{"formula": "Ru monomer on Cu(100) with a quarter of the first-layer atoms replaced by Cr", "xc": "PBEsol", "remark": "the same calculation in r2SCAN+rVV10 missed its lab check on metal adatoms; a lower site may have been missed; functionals disagree on its spin; the added element's arrangement is assumed", "energy of adsorption from the free atom (negative for stable adsorption) [eV]": -5.753}